A selenium dopant on a chlorine site (next to 6 K) in K₂NaCl₃ (space group P-3m1, no. 164) (16.7% Se doping, in-plane biaxial strain of +1.5%, (0001) orientation (pseudocubic {111})) was studied in GGA-PBE, where its total spin magnetic moment of the cell equals 1 μ_B and its maximum local spin moment equals 0.657 μ_B.

Within GGA-PBE, Mg substituting for Mn (site 2 of 2) in Li2Mn3NbO8 (space group C2/m) (1 in 6) (remark: doubtful: the moment doesn't fit the electron count, so bands are partly filled on this k-mesh) is found to have a total spin magnetic moment of the cell of 11.47 μ_B and a maximum local spin moment of 3.035 μ_B.

C substituting for N (site 6 of 6) in InGa5N6 (space group Pm) (8.33% C) was studied in HSE06+D3(BJ) (remark: doubtful), where its total spin magnetic moment of the cell equals 0.001 μ_B and its maximum local spin moment equals 0.000 μ_B.

Within PBE+D3(BJ), V substituting for Nb (site 2 of 3) in TaNb3S4Se4 (space group P3m1) (1 in 9) is found to have a total spin magnetic moment of the cell of 2.396 μ_B and a maximum local spin moment of 0.906 μ_B.

Al substituting for C in calcite CaCO3 (space group R-3c) (25% Al) was studied in GGA-PBE, where its total spin magnetic moment of the cell equals 1 μ_B and its maximum local spin moment equals 0.350 μ_B.

Within r²SCAN+D4, a carbon dopant on a nitrogen site (site 1 of 8) in InGaAl₂N₄ (space group Cm, no. 8) (site fraction 1/16) is found to have a total spin magnetic moment of the cell of 1 μ_B and a maximum local spin moment of 0.330 μ_B.

An oxygen dopant on a nitrogen site (next to 3 Zr) in Zr₃Si₃N₈ (space group R3, no. 146) (site fraction 1/16) was studied in GGA-PBE (remark: doubtful: the moment doesn't fit the electron count, so bands are partly filled on this k-mesh), where its total spin magnetic moment of the cell equals 0.848 μ_B and its maximum local spin moment equals 0.084 μ_B.

A neutral nitrogen-site vacancy (site 2 of 2) in BN (boron nitride) (space group P-6m2, no. 187) (supercell size: 48 atoms) was studied in rev-vdW-DF2 (remark: doubtful: the moment doesn't fit the electron count, so bands are partly filled on this k-mesh), where its total spin magnetic moment of the cell equals 0.777 μ_B and its maximum local spin moment equals 0.076 μ_B.

Within SCAN, Fe substituting for Mn in 2-MnP4 (space group P-1) (25% Fe) (remark: doubtful) is found to have a total spin magnetic moment of the cell of 1 μ_B and a maximum local spin moment of 0.912 μ_B.

An oxygen dopant on a nitrogen site (next to 6 Al) in Al₃GaN₄ (space group Pm-3m, no. 221) (site fraction 1/16) was studied in r²SCAN+D3(BJ) (remark: doubtful), where its total spin magnetic moment of the cell equals 0.327 μ_B and its maximum local spin moment equals 0.045 μ_B.

K substituting for Sr in Sr2HfZrO6 (space group I4/m) (1 in 8) was studied in revPBE (remark: doubtful), where its total spin magnetic moment of the cell equals 0.295 μ_B and its maximum local spin moment equals 0.020 μ_B.

Within PBE+D3(BJ), an iron dopant on a molybdenum site (site 2 of 2) in WMo₃S₈ (space group Imm2, no. 44) (site fraction 1/6) is found to have a total spin magnetic moment of the cell of 2.002 μ_B and a maximum local spin moment of 1.756 μ_B.